{"compound": "triclinic KOsH2Br8", "space_group": "P-1, No. 2", "method": "r²SCAN+rVV10", "hole effective mass m_h* at 5° from [100] [mₑ]": 1.1, "effective mass of holes at 7° to the b-axis [mₑ]": 2.9}
{"compound": "trigonal Rb3Cd2MnBr9", "space_group": "P-3m1, No. 164", "method": "r²SCAN+U+rVV10", "electron band mass [mₑ]": 0.24}
{"compound": "monoclinic C11H14N2O4", "space_group": "P21, No. 4", "method": "r²SCAN+rVV10", "elastic constant C44 [GPa]": 11.0, "elastic constant C55 [GPa]": 8.1, "elastic constant C66 [GPa]": 5.6, "elastic constant C15 [GPa]": 0.5, "elastic constant C25 [GPa]": -3.0, "elastic constant C35 [GPa]": -3.4}
{"compound": "orthorhombic Zr4IrPd", "space_group": "Cmmm, No. 65", "method": "r2SCAN", "plasma frequency [eV]": 3.97, "v_F,rms [×10⁵ m/s]": 4.45, "λ × ρ_0 [×10⁻¹⁶ Ω m²]": 15.1, "lowest free-carrier plasma energy [eV]": 3.78, "plasma frequency along the direction where it is highest [eV]": 4.21, "best-axis ρλ [×10⁻¹⁶ Ω m²]": 14.5}
{"compound": "Ba3Ge4Si2", "space_group": "C2/m", "method": "r2SCAN", "electron occupation of the 5p subshell per barium atom": 6.0, "occupied Ba 5p band center relative to the Fermi level [eV]": -13.88, "electron occupation of the 4s subshell per germanium atom": 1.5, "occupied Ge 4s band center relative to the Fermi level [eV]": -8.48, "electron occupation of the 4p subshell per germanium atom": 3.3, "occupied Ge 4p band center relative to the Fermi level [eV]": -2.75}
{"compound": "monoclinic ZnTeI", "space_group": "C2/m, No. 12", "method": "r²SCAN+rVV10", "average volume of zinc atoms by Bader partitioning [Å3]": 16.2, "average volume of tellurium atoms by Bader partitioning [Å3]": 39.5, "average volume of iodine atoms by Bader partitioning [Å3]": 43.7}
{"compound": "D019 PuGa3", "method": "r2SCAN", "Fermi-level DOS projected onto Pu 6d orbitals (per eV per Pu atom)": 0.34, "Fermi-level DOS projected onto Pu 5f orbitals (per eV per Pu atom)": 1.65, "Fermi-level DOS projected onto Ga 4s orbitals (per eV per Ga atom)": 0.032, "Fermi-level DOS projected onto Ga 4p orbitals (per eV per Ga atom)": 0.19}
{"compound": "LaCu2Sb2O4Te2", "space_group": "I4/mmm", "method": "r²SCAN+rVV10", "lightness in the CIE L*a*b* color space": 57, "CIE 1976 a* coordinate": 5, "CIELAB b* (+ yellow, − blue)": -2, "CIELAB chroma C*": 5}
{"compound": "tetragonal Sr2CuTe2F2", "space_group": "P-4m2, No. 115", "method": "r2SCAN", "electron occupation of the 2p subshell per fluorine atom": 5.8, "occupied F 2p band center relative to the Fermi level [eV]": -5.77}
{"compound": "Li2EuSiS4", "space_group": "I-42m", "method": "r²SCAN+U", "average spin moment per Eu atom including induced moments [μB]": 6.99}
{"compound": "rhombohedral Tl2NpW3O12", "space_group": "R-3m, No. 166", "method": "r2SCAN", "magnetic moment at the Np site [μB]": 2.55}
{"compound": "monoclinic PrCm5N6", "space_group": "C2/m, No. 12", "method": "r2SCAN", "closest curium–nitrogen separation [Å]": 2.48, "minimum praseodymium–nitrogen bond distance d_min [Å]": 2.57}